First-principles data

Within r2SCAN+rVV10, amorphous Ta85La15 oxide (remark: a learned potential made the glass) is found to have an ε∞ of 4.21 and a static dielectric constant ε0 of 20.2.